Calculated properties

1. N(CH3)2 adsorbed on Mo(321) with an C precoverage of 7.2 nm⁻², surface cell area 1.67 nm²: optB88-vdW//rev-vdW-DF2 (remark: the same calculation in rev-vdW-DF2 missed its lab check on clean surfaces; the surface itself rearranges) formation energy relative to CH4(g), NH3(g) and H2(g) -0.49 eV
2. O vacancy near the interface of amorphous Al2O3 on one-layer WSe2, molecular O2 reference state, Fermi level at Ev of the WSe2 monolayer, site bonded to 3 Al lying 3.8 Å into amorphous Al2O3 from interface 2: HISS (remark: one site in one model; a nearby site is lower; a lower state of another sort isn't counted; not checked against measurements) defect formation energy in charge state 0 6.31 eV
3. adsorbed CH2CHCH2 on Ir(100): RPBE//rev-vdW-DF2 (remark: the same calculation in rev-vdW-DF2 missed its lab check) E_form using CH4 gas and H2 gas as references 2.48 eV
4. [CH3][N]1[Si]2[N]([CH3])[C]12[CH3] adsorbed on Ni/Si-terminated NiSi(010) (axes b < a < c): rev-vdW-DF2 (remark: this method missed its lab check) formation energy relative to CH4(g), NH3(g), SiH4(g) and H2(g) 2.56 eV
5. cyclo[CH2CHCHCHCHCHCHCH] adsorbed on Al/Cu-terminated η2-CuAl(001) (axes b < c < a): r²SCAN+rVV10//rev-vdW-DF2 (remark: the same calculation in rev-vdW-DF2 missed its lab check) E_form using CH4 gas and H2 gas as references 9.13 eV
6. cyclo[CCCHCHCHCH] adsorbed on Ru/Si-terminated CsCl-type RuSi(110) precovered with 12.3 Si per nm², surface cell area 0.97 nm²: optB88-vdW//rev-vdW-DF2 (remark: the same calculation in rev-vdW-DF2 missed its lab check on clean surfaces) E_form using CH4 gas and H2 gas as references 6.04 eV, change in adsorption energy relative to the clean surface (positive = weaker binding) -0.87 eV
7. Ti(cyclo[CCHCHCHCHCH]) adsorbed on Si/Ti-terminated C54-TiSi2(131) (axes a < b < c): r²SCAN+rVV10//rev-vdW-DF2 (remark: the same calculation in rev-vdW-DF2 missed its lab check) E_form (ref. Ti(s), CH4(g), H2(g)) 5.54 eV
8. c-CH2CH2CHCHCH2CHCHCH/Rh(100): optB88-vdW//rev-vdW-DF2 (remark: the same calculation in rev-vdW-DF2 missed its lab check; some starts fell apart, so it may be short-lived) E_form using CH4 gas and H2 gas as references 5.84 eV
9. near-interface N vacancy in Si3N4/GaN(1-100), 1.6 Å into the GaN from interface 2, at a site bonded to 4 Ga, Fermi level at the VBM of GaN, against N2 molecules: r2SCAN meta-GGA (remark: one site in one model; a charge may be bound only by the small cell; not checked against measurements) defect formation energy in charge state -3 13.12 eV
10. AlH2Cp adsorbed on Al-terminated D023-ZrAl3(110): rev-vdW-DF2 (remark: this method missed its lab check) formation energy (against AlH2Cp(g)) -2.47 eV, E_form (ref. Al(s), CH4(g), H2(g)) 4.11 eV
11. CCCHCC adsorbed on Al/Co-terminated CoAl(110) precovered with 14.3 Al per nm², 0.91 nm² cell: RPBE//rev-vdW-DF2 (remark: the same calculation in rev-vdW-DF2 missed its lab check on clean surfaces; the surface itself rearranges) E_form using CH4 gas and H2 gas as references 9.07 eV, change in adsorption energy relative to the clean surface (positive = weaker binding) 0.61 eV
12. an O vacancy in amorphous In-Ga oxide (In:Ga = 2:1), mean over 5 sites with 3 In + 1 Ga around the O site, Fermi level at the conduction band minimum, against ½O2: HSE06 hybrid DFT (remark: a learned potential made the glass; not checked against measurements) formation energy in charge state +2 2.42 eV
13. CHCC_ad on the IrAl(110) facet terminated by both Al and Ir in the presence of 15.6 preadsorbed aluminum atoms per nm², surface cell area 1.02 nm²: r²SCAN+rVV10//rev-vdW-DF2 (remark: the same calculation in rev-vdW-DF2 missed its lab check on clean surfaces; the surface itself rearranges) E_form using CH4 gas and H2 gas as references 5.54 eV, change in adsorption energy relative to the clean surface (positive = weaker binding) -0.09 eV
14. N replacing O near the interface of an amorphous Al2O3 layer on amorphous InGaZn4O7, 6.4 Å into the amorphous InGaZn4O7 from interface 1, at a site bonded to 1 Ga + 1 In + 2 Zn, Fermi level at the VBM of amorphous InGaZn4O7, against N2 molecules and O2 molecules: HISS (remark: one site in one model; a nearby site is lower; a lower state of another sort isn't counted; includes a wider rearrangement of the stack; not converged with the cell's size; not checked against measurements) defect formation energy in charge state +5 -4.96 eV
15. interstitial O near the a-Al2O3/a-InGaZnO4 interface, 1.5 Å into the amorphous InGaZnO4 from interface 2, bonded to 1 In + 2 O at charge +2, bonded to 1 Al + 1 Ga + 1 In + 1 Zn at charge -2, Fermi level at the VBM of amorphous InGaZnO4, against O2 molecules: r2SCAN meta-GGA (remark: one site in one model; includes a wider rearrangement of the stack; not converged with the cell's size; its depth differs with its charge; not checked against measurements) defect formation energy in charge state -2 2.09 eV
16. surface-bound Al(CH3)2Cl2 on aluminum-terminated NiAl(100): RPBE//rev-vdW-DF2 (remark: the same calculation in rev-vdW-DF2 missed its lab check; some starts fell apart, so it may be short-lived) formation energy (reference phases: Al(s), CH4(g), HCl(g), H2(g)) -2.19 eV
17. interstitial O in non-crystalline Ga-Zn oxide of metal ratio Ga:Zn = 1:2, site that relaxes to a peroxide ion in charge state 0, with one O bonded to two Ga at 1.94 and 1.94 Å and the second O to two Zn at 2.05 and 2.06 Å, EF = E_CBM, μ referenced to ½O2: DD-PBE0 (remark: a learned potential made the glass; not checked against measurements, and a related check on crystals missed; a single hole may be bound too weakly; one site in one model) formation energy in charge state -1 -0.69 eV
18. Hf(HBr)N on Hf/N-terminated HfN(100): optB88-vdW//rev-vdW-DF2 (remark: the same calculation in rev-vdW-DF2 missed its lab check) formation energy (reference phases: Hf(s), HBr(g), NH3(g), H2(g)) -0.35 eV
19. SiHI2 adsorbed on Co/Si-terminated CoSi(100) precovered with 1.9 (Cp) per nm², 1.56 nm² cell: RPBE//rev-vdW-DF2 (remark: the same calculation in rev-vdW-DF2 missed its lab check on clean surfaces) formation energy relative to HI(g), SiH4(g) and H2(g) -2.14 eV
20. N on O's site near the interface of amorphous SiO2 on amorphous InGaZnO4, 3.0 Å into the amorphous InGaZnO4 from interface 1, at a site bonded to 1 Ga + 1 In + 2 Zn, Fermi level at the VBM of amorphous InGaZnO4, against N2 molecules and O2 molecules: HSE06 hybrid DFT (remark: one site in one model; includes a wider rearrangement of the stack; not converged with the cell's size; not checked against measurements) defect formation energy in charge state +2 1.11 eV
21. SiH3SiH2 adsorbed on the Si-terminated Mo3Si(110) surface pre-covered by 8.9 Cl nm⁻², surface cell area 1.35 nm²: RPBE//rev-vdW-DF2 (remark: the same calculation in rev-vdW-DF2 missed its lab check on clean surfaces; the layer rearranges into a higher form than its reference, and a lower one may exist) E_form using SiH4 gas and H2 gas as references 1.91 eV
22. V_Si near the Si3N4/Si(001) interface, 1.2 Å into the Si from interface 1, at a site bonded to 2 N + 2 Si, Fermi level at the VBM of Si, against Si: HISS (remark: one site in one model; the defect moves or rebonds away from this site; includes a wider rearrangement of the stack; its rebonding leaves an atom further out short of a bond; not checked against measurements) defect formation energy in charge state 0 2.05 eV, defect formation energy in charge state -1 3.25 eV, defect formation energy in charge state -2 5.18 eV
23. Si vacancy (V_Si) near the Al2O3/4H-SiC(0001) interface, 5.9 Å into the 4H-SiC from interface 1, the Si face, (0001), of 4H-SiC against Al2O3, at a site bonded to 4 C, Fermi level at the VBM of 4H-SiC, against Si: r2SCAN meta-GGA (remark: one site in one model; not checked against measurements) defect formation energy in charge state -1 8.59 eV, defect formation energy in charge state -2 10.60 eV, defect formation energy in charge state -3 12.93 eV, defect formation energy in charge state -4 15.73 eV
24. CH2OH adsorbed on Ru(0001) already carrying 2.9 CH2CHCH2 adsorbates per square nanometre, surface cell area 1.02 nm²: RPBE//rev-vdW-DF2 (remark: the same calculation in rev-vdW-DF2 missed its lab check on clean surfaces) formation energy relative to CH4(g), H2O(g) and H2(g) 2.14 eV, change in adsorption energy relative to the clean surface (positive = weaker binding) 0.43 eV
25. C vacancy (V_C) near the SiO2/4H-SiC(11-20) interface, 2.3 Å into the 4H-SiC from interface 1, at a site bonded to 4 Si, Fermi level at the VBM of 4H-SiC, against graphite: HISS (remark: one site in one model; the carrier is trapped on other atoms nearby; involves a charge that breaks a bond of the interface's own; not checked against measurements) defect formation energy in charge state +1 1.66 eV, defect formation energy in charge state 0 3.36 eV
26. O_i in a-In-Ga-Zn-O (In:Ga:Zn = 3:1:1), site in which it sits as a peroxide ion with charge 0, one O having In neighbours at 2.23, 2.26 Å and the other In at 2.08 Å plus Ga at 2.14 Å, Fermi level at E_CBM, μ_O = ½E_tot(O2): r2SCAN meta-GGA (remark: a learned potential made the glass; not checked against measurements, and a related check on crystals missed; one site in one model; includes a lasting rearrangement of the glass) formation energy in charge state -2 -0.32 eV
27. MoHCp adsorbed on Si-terminated Mo5Si3(110): r²SCAN+rVV10//rev-vdW-DF2 (remark: the same calculation in rev-vdW-DF2 missed its lab check) E_form (ref. Mo(s), CH4(g), H2(g)) 4.28 eV
28. interstitial O near the interface of HfO2/SiO2 on Si(001), 0.6 Å into the Si from interface 1, the upper (001) face of Si against SiO2, bonded to 2 Si at charge 0, Fermi level at the VBM of Si, against O2 molecules: r2SCAN meta-GGA (remark: one site in one model; the defect moves or rebonds away from this site; not converged with the cell's size; not checked against measurements) defect formation energy in charge state 0 -4.58 eV
29. O_i in a-In-Ga-Zn-O (In:Ga:Zn = 2:1:2), site that relaxes to a peroxide ion in charge state 0, with one O bonded to Ga at 2.12 Å and In at 2.23 Å and the second O to Ga at 1.94 Å and Zn at 1.97 Å, EF = E_CBM, μ referenced to ½O2: r2SCAN meta-GGA (remark: a learned potential made the glass; not checked against measurements, and a related check on crystals missed; one site in one model) formation energy in charge state -2 -0.74 eV
30. near-interface V_Ga at Al2SiO5/GaN(0001), 6.1 Å from interface 1 on the GaN side, GaN (0001) (Ga face) meets Al2SiO5, 4 N bonded site, EF − E_VBM(GaN) = 0, elemental reference α-Ga: HSE06 hybrid DFT (remark: one site in one model; a broken-symmetry spin state; a hybrid's energy for a metal is a doubtful reference; not checked against measurements) defect formation energy in charge state +1 7.10 eV
31. interstitial oxygen near the interface between amorphous HfO2 and monolayer WS2, 0.1 Å into the monolayer WS2 from interface 1, bonded to 1 S at charge 0, bonded to 1 H + 1 Hf at charge -2, Fermi level at the VBM of monolayer WS2, against O2 molecules: r²SCAN+rVV10 (remark: one site in one model; not checked against measurements) defect formation energy in charge state 0 -0.81 eV, defect formation energy in charge state -1 0.77 eV
32. CH2CHCH2 adsorbed on Al/Cu-terminated θ-CuAl2 (101) slab: RPBE//rev-vdW-DF2 (remark: the same calculation in rev-vdW-DF2 missed its lab check; the surface itself rearranges) E_form using CH4 gas and H2 gas as references 3.56 eV